First-principles data

| Crystal | System | Theory | Remark | Result |
|---|---|---|---|---|
| elementary step Ir(hfac)(CO)2* → Ir(hfac)(CO)* + CO* on O-precovered Ir(211) (7.7 O/nm²) | 1.82 nm² cell, hfac: hexafluoroacetylacetonate | RPBE//rev-vdW-DF2 | the barrier may be far too high, as the path may not begin at the reactant's lowest pose; the reactant is unbound in this method, so this means little | activation energy from the adsorbed reactant 1.11 eV |
| reaction Ru(EtCp)(dmpd)* → Ru(cyclo[C(CH2CH3)CCHCHCH])(dmpd)* + H* on Ru(10-15) precovered with 1.2 dmpd per nm² | 1.69 nm² cell, dmpd: 2,4-dimethylpentadienyl | rev-vdW-DF2 | this method missed its lab check on clean surfaces' barriers | activation energy from the adsorbed reactant 0.25 eV; transition-state energy relative to the gas-phase reactant -1.92 eV |
| dissociation of adsorbed MoO2Cl2 into adsorbed MoOCl2 and O on Si-precovered Mo(321) (5.4 Si atoms per nm²) | A = 1.11 nm² | RPBE//rev-vdW-DF2 | it may split as it lands | activation energy from the adsorbed reactant 0.45 eV |
| loss of one H atom from adsorbed CH4 to the Rh(100) surface, leaving CH3* and H* | - | r2SCAN+rVV10//rev-vdW-DF2 | the same calculation in rev-vdW-DF2 missed its lab check | activation energy from the adsorbed reactant 0.42 eV; transition-state energy relative to the gas-phase reactant 0.20 eV |